Within MACE-MPA-0 (machine-learned potential), CsBrF2 (R-3m) (+1.5% biaxial strain in the (0001) plane) is found to have a strain energy per atom of 0.370 meV atom⁻¹ and an average in-plane stress (tensile positive) of 0.160 GPa.